crystal & symmetry & method & mean Sb NN distance [Å] \\
\hline
HSbS2 & C2/m & rVV10 & 2.457 \\